Simulation summary

Compound & Space group & Theory & Bulk modulus K [GPa] \\
\hline
GaNbO4 & I41md & PET-MAD-S 1.6 (machine-learned potential) & 214 \\